Simulation summary

surface reaction Co(CO)(NO)_ads → Co(NO)_ads + CO_ads over Co(0001) | harmonic transition-state theory on optB88-vdW//rev-vdW-DF2 (remark: the same calculation in rev-vdW-DF2 missed its lab check on barriers; a ligand is bound by another atom than usual) | log10 of the forward rate constant in s⁻¹ at 200 °C 9.8 | log10 of the forward rate constant in s⁻¹ at 300 °C 10.4 | log10 of the forward rate constant in s⁻¹ at 400 °C 10.9 | log10(k_rev/s⁻¹) at 300 °C, per site at unit coverages 11.4
reaction Ta((CH3)3CN)(N(CH3)2)3* → Ta(N(CH3)2)3* + (CH3)3CN* on Si-terminated TaSi2(10-12) | harmonic transition-state theory on r2SCAN+rVV10//rev-vdW-DF2 (remark: the same calculation in rev-vdW-DF2 missed its lab check on barriers) | log10 of the forward rate constant in s⁻¹ at 200 °C 0.9 | log10 of the forward rate constant in s⁻¹ at 300 °C 2.9 | log10 of the forward rate constant in s⁻¹ at 400 °C 4.3 | log10(k_rev/s⁻¹) at 300 °C, per site at unit coverages -10.9 | log10 of the reactive sticking coefficient at 300 °C 0.0
reaction Ta((CH3)3CN)(N(CH3)2)3* → Ta(N(CH3)2)3* + (CH3)3CN* on Al-terminated Al3Ta(110) | harmonic transition-state theory on optB88-vdW//rev-vdW-DF2 (remark: the same calculation in rev-vdW-DF2 missed its lab check on barriers) | log10 of the forward rate constant in s⁻¹ at 200 °C -3.0 | log10 of the forward rate constant in s⁻¹ at 300 °C -0.3 | log10 of the forward rate constant in s⁻¹ at 400 °C 1.7 | log10(k_rev/s⁻¹) at 300 °C, per site at unit coverages -3.0 | log10 of the reactive sticking coefficient at 300 °C -0.6
CCHC(C)O* dissociation to CCHCC* + O* at the (10-11) surface of ruthenium | harmonic transition-state theory on r2SCAN+rVV10//rev-vdW-DF2 (remark: the same calculation in rev-vdW-DF2 missed its lab check on barriers) | log10 of the forward rate constant in s⁻¹ at 200 °C 0.5 | log10 of the forward rate constant in s⁻¹ at 300 °C 2.6 | log10 of the forward rate constant in s⁻¹ at 400 °C 4.2 | log10(k_rev/s⁻¹) at 300 °C, per site at unit coverages -2.7
reaction MoH2Cp2* + O* → MoH2(Cp)* + cyclo[CH(O)CHCHCHCH]* on Mo(110) precovered with 6.8 O per nm², in-plane cell area 1.75 nm² | harmonic transition-state theory on RPBE//rev-vdW-DF2 (remark: the saddle has no imaginary mode on a rigid slab; the barrier may be too low, as DFT didn't follow the whole path; DFT didn't follow the whole path; may be too fast, as any rise to the separated fragments isn't counted) | log₁₀(k_1/s⁻¹), forward step, per site with θ = 1 for each adsorbed reactant, T = 200 °C -1.5 | log₁₀(k_1/s⁻¹), forward step, per site with θ = 1 for each adsorbed reactant, T = 300 °C 1.1 | log₁₀(k_1/s⁻¹), forward step, per site with θ = 1 for each adsorbed reactant, T = 400 °C 2.9
reaction H2* → 2 H* on Al/Ni-terminated NiAl(110) precovered with 7.5 Al(CH3) per nm², in-plane cell area 0.94 nm² | harmonic transition-state theory on r2SCAN+rVV10//rev-vdW-DF2 (remark: the same calculation in rev-vdW-DF2 missed its lab check on clean surfaces' barriers; the layer rearranges into a higher form than its reference, and a lower one may exist; a lower path, on which other bonds change too, may exist; DFT didn't follow the whole path) | log10 of the forward rate constant in s⁻¹ at 200 °C -3.2 | log10 of the forward rate constant in s⁻¹ at 300 °C -0.9 | log10 of the forward rate constant in s⁻¹ at 400 °C 0.8 | log10(k_rev/s⁻¹) at 300 °C, per site at unit coverages -1.7 | log10 of the reactive sticking probability at 300 °C, assuming no blocking by the layer -12.6
WF2* dissociation to WF* + F* at the (110) surface of tungsten | harmonic transition-state theory on rev-vdW-DF2 (remark: this method missed its lab check on barriers) | log10 of the forward rate constant in s⁻¹ at 200 °C 5.8 | log10 of the forward rate constant in s⁻¹ at 300 °C 7.2 | log10 of the forward rate constant in s⁻¹ at 400 °C 8.1 | log10(k_rev/s⁻¹) at 300 °C, per site at unit coverages 8.3
the reaction RhCl(PF3)* → RhCl* + PF3* on Al/Rh-terminated RhAl(110) | harmonic transition-state theory on RPBE//rev-vdW-DF2 | log10 of the forward rate constant in s⁻¹ at 200 °C 4.4 | log10 of the forward rate constant in s⁻¹ at 300 °C 5.8 | log10 of the forward rate constant in s⁻¹ at 400 °C 6.8 | log10(k_rev/s⁻¹) at 300 °C, per site at unit coverages 8.0
dissociation of adsorbed Ta(NH)Cl4 to adsorbed TaCl4 and NH on N-terminated ε-TaN(10-11) | harmonic transition-state theory on rev-vdW-DF2 (remark: this method missed its lab check on barriers; a bond is so stretched that an adsorbate may be little more than its pieces; the barrier may be far too high, as the path may not begin at the reactant's lowest pose) | log10 of the forward rate constant in s⁻¹ at 200 °C -3.2 | log10 of the forward rate constant in s⁻¹ at 300 °C -0.4 | log10 of the forward rate constant in s⁻¹ at 400 °C 1.5
elementary step CH2NH2* → CH2NH* + H* on the Si-terminated (011) surface of PtSi (axes b < a < c) | harmonic transition-state theory on RPBE//rev-vdW-DF2 | log10 of the forward rate constant in s⁻¹ at 200 °C 3.9 | log10 of the forward rate constant in s⁻¹ at 300 °C 5.4 | log10 of the forward rate constant in s⁻¹ at 400 °C 6.5 | log10(k_rev/s⁻¹) at 300 °C, per site at unit coverages -0.2
surface reaction CH2C(C)CH2(ads) → CH2CCH2(ads) + C(ads) on Mo/N-terminated β-Mo2N(001) | harmonic transition-state theory on rev-vdW-DF2 (remark: this method missed its lab check on barriers) | log10 of the forward rate constant in s⁻¹ at 200 °C -6.0 | log10 of the forward rate constant in s⁻¹ at 300 °C -2.5 | log10 of the forward rate constant in s⁻¹ at 400 °C -0.1 | log10(k_rev/s⁻¹) at 300 °C, per site at unit coverages -6.2
RuH2(PF3)2* dissociation to RuH2(PF3)* + PF3* over the Ru/Si-terminated CsCl-type RuSi(110) slab | harmonic transition-state theory on rev-vdW-DF2 (remark: this method missed its lab check on barriers; the barrier may be too low, as DFT didn't follow the whole path) | log10 of the forward rate constant in s⁻¹ at 200 °C 1.6 | log10 of the forward rate constant in s⁻¹ at 300 °C 3.4 | log10 of the forward rate constant in s⁻¹ at 400 °C 4.7 | log10(k_rev/s⁻¹) at 300 °C, per site at unit coverages 3.6
dissociation step Al(N(CH3)2)3F(ad) → Al(N(CH3)2)3(ad) + F(ad) on the Al/Ir-terminated IrAl(110) slab | harmonic transition-state theory on optB88-vdW//rev-vdW-DF2 (remark: the same calculation in rev-vdW-DF2 missed its lab check on barriers) | log10 of the forward rate constant in s⁻¹ at 200 °C 3.6 | log10 of the forward rate constant in s⁻¹ at 300 °C 5.4 | log10 of the forward rate constant in s⁻¹ at 400 °C 6.7 | log10(k_rev/s⁻¹) at 300 °C, per site at unit coverages 6.1
the reaction CH2CC* → CHCC* + H* on Si-terminated tetragonal MoSi2(112) | harmonic transition-state theory on r2SCAN+rVV10//rev-vdW-DF2 (remark: the same calculation in rev-vdW-DF2 missed its lab check on barriers) | log10 of the forward rate constant in s⁻¹ at 200 °C 4.3 | log10 of the forward rate constant in s⁻¹ at 300 °C 5.8 | log10 of the forward rate constant in s⁻¹ at 400 °C 6.9 | log10(k_rev/s⁻¹) at 300 °C, per site at unit coverages 0.8
reaction Cu(dmap)2* → Cu(dmap)* + dmap* on Al-terminated θ-CuAl2(001), dmap: 1-dimethylamino-2-propoxide | harmonic transition-state theory on rev-vdW-DF2 (remark: this method missed its lab check on barriers; the saddle has no imaginary mode on a rigid slab) | log10 of the forward rate constant in s⁻¹ at 200 °C 11.7 | log10 of the forward rate constant in s⁻¹ at 300 °C 11.8 | log10 of the forward rate constant in s⁻¹ at 400 °C 11.8 | log10(k_rev/s⁻¹) at 300 °C, per site at unit coverages 1.5 | log10 of the reactive sticking coefficient at 300 °C 0.0
elementary step SiCl2F* → SiClF* + Cl* over the silicon-terminated (021) facet of C49-phase TiSi2 (axis convention a < c < b) | harmonic transition-state theory on rev-vdW-DF2 (remark: this method missed its lab check on barriers; the barrier may be too low, as DFT didn't follow the whole path) | log10 of the forward rate constant in s⁻¹ at 200 °C 8.4 | log10 of the forward rate constant in s⁻¹ at 300 °C 9.1 | log10 of the forward rate constant in s⁻¹ at 400 °C 9.7 | log10(k_rev/s⁻¹) at 300 °C, per site at unit coverages 4.4
Rh(CH2CHCH2)2(ad) + H(ad) → Rh(CH2CHCH2)(ad) + CH3CHCH2(ad) on RhSi(011) (MnP prototype, Si termination, b < a < c) | harmonic transition-state theory on rev-vdW-DF2 (remark: this method missed its lab check on barriers; the saddle is only one stage's, and another may be higher; DFT didn't follow the whole path) | log₁₀(k_1/s⁻¹), forward step, per site with θ = 1 for each adsorbed reactant, T = 200 °C 4.6 | log₁₀(k_1/s⁻¹), forward step, per site with θ = 1 for each adsorbed reactant, T = 300 °C 6.3 | log₁₀(k_1/s⁻¹), forward step, per site with θ = 1 for each adsorbed reactant, T = 400 °C 7.5 | log10(k_rev/s⁻¹) at 300 °C, per site at unit coverages 1.9
elementary step CH3CHCH* → CH3CCH* + H* at the N/Ti-terminated (100) surface of TiN | harmonic transition-state theory on RPBE//rev-vdW-DF2 | log10 of the forward rate constant in s⁻¹ at 200 °C -4.4 | log10 of the forward rate constant in s⁻¹ at 300 °C -1.4 | log10 of the forward rate constant in s⁻¹ at 400 °C 0.6 | log10(k_rev/s⁻¹) at 300 °C, per site at unit coverages 11.5
reaction RhO(MeCp)* → Rh(MeCp)* + O* on Rh(111) | harmonic transition-state theory on optB88-vdW//rev-vdW-DF2 (remark: the same calculation in rev-vdW-DF2 missed its lab check on barriers) | log10 of the forward rate constant in s⁻¹ at 200 °C 11.5 | log10 of the forward rate constant in s⁻¹ at 300 °C 11.8 | log10 of the forward rate constant in s⁻¹ at 400 °C 12.0 | log10(k_rev/s⁻¹) at 300 °C, per site at unit coverages 9.3
the reaction Al(acac)(CH3)* → Al(CH3)* + acac* on Al-terminated RuAl(100), acac: acetylacetonate | harmonic transition-state theory on optB88-vdW//rev-vdW-DF2 (remark: the same calculation in rev-vdW-DF2 missed its lab check on barriers) | log10 of the forward rate constant in s⁻¹ at 200 °C -7.9 | log10 of the forward rate constant in s⁻¹ at 300 °C -3.7 | log10 of the forward rate constant in s⁻¹ at 400 °C -1.0 | log10(k_rev/s⁻¹) at 300 °C, per site at unit coverages 13.0
reaction dmap* → CH3N(CH2)CH2CH(CH3)O* + H* on Ni(111), dmap: 1-dimethylamino-2-propoxide | harmonic transition-state theory on RPBE//rev-vdW-DF2 | log10 of the forward rate constant in s⁻¹ at 200 °C 2.9 | log10 of the forward rate constant in s⁻¹ at 300 °C 4.6 | log10 of the forward rate constant in s⁻¹ at 400 °C 5.9 | log10(k_rev/s⁻¹) at 300 °C, per site at unit coverages 6.1
dissociation of adsorbed SiCl2I2 into SiClI2* and Cl* on Si-terminated NbSi2(10-12) | harmonic transition-state theory on RPBE//rev-vdW-DF2 (remark: only an estimate, as no saddle converged; the reactant is unbound in this method, so this means little) | log10 of the forward rate constant in s⁻¹ at 200 °C 9.4 | log10 of the forward rate constant in s⁻¹ at 300 °C 9.9 | log10 of the forward rate constant in s⁻¹ at 400 °C 10.3
bond scission in adsorbed PF2 yielding PF* + F* on the Ni/Si termination of NiSi(010) (Miller indices for b < a < c) | harmonic transition-state theory on RPBE//rev-vdW-DF2 | log10 of the forward rate constant in s⁻¹ at 200 °C 10.2 | log10 of the forward rate constant in s⁻¹ at 300 °C 10.6 | log10 of the forward rate constant in s⁻¹ at 400 °C 10.9 | log10(k_rev/s⁻¹) at 300 °C, per site at unit coverages -0.8
dissociation of adsorbed CH2NH into CHNH* and H* on Si-terminated NiSi2(111) | harmonic transition-state theory on RPBE//rev-vdW-DF2 | log10 of the forward rate constant in s⁻¹ at 200 °C 3.7 | log10 of the forward rate constant in s⁻¹ at 300 °C 5.3 | log10 of the forward rate constant in s⁻¹ at 400 °C 6.4 | log10(k_rev/s⁻¹) at 300 °C, per site at unit coverages 9.0 | log10 of the reactive sticking coefficient at 300 °C -5.7